We ran PBEsol ΔSCF on r²SCAN+rVV10 geometries on a surface Hf atom (bonded to 6 O and H; 1.1 Å below the adsorbate-free surface's top heavy atom) beside intact adsorbed B2H6 on bare monoclinic HfO2(-111) (coverage 0.76 per nm²) (remark: its lab check passed, but had no case like this; its calibration, in a metal, may not carry over; at best metastable, as a reacted form is lower; less sure for a transition metal in a compound) and found that its Hf 4f7/2 binding energy (referenced to the vacuum level of the adsorbate-free surface, calibrated to one measured line) is 21.44 eV. We ran PBE0-D3(BJ)//ωB97X-D3(BJ) on the gas-phase ion-pair formation e⁻ + GaH(OMe)2 → Ga(OMe)2⁺ + H⁻ + e⁻ (remark: not checked against measurements) and found that its 0 K thermochemical limit for the reaction is 10.08 eV.